First-principles data

r2SCAN+rVV10 gives the (100) surface of antipolar orthorhombic (Pbca) Hf0.5Zr0.5O2 (long axis a, with water at a chemical potential of -1.5 eV from a free molecule's energy at 0 K, lowest termination found) (remark: this method missed its lab check) a surface energy of 1.72 J/m².
r2SCAN+rVV10 gives the (111) surface of polar orthorhombic (Pca21) ZrO2 (polar axis c, with water at a chemical potential of -1.0 eV from a free molecule's energy at 0 K, lowest termination found, mean of both sides, with H⁺ taken off on the polarization's positive face and H⁺ added on its negative one) (remark: this method missed its lab check) a surface energy of 1.07 J/m².
r2SCAN+rVV10 predicts that the (011) surface of non-polar orthorhombic (Pbcn) HfO2 (bare, lowest termination found) (remark: not checked against measurements) has a surface energy of 2.07 J/m².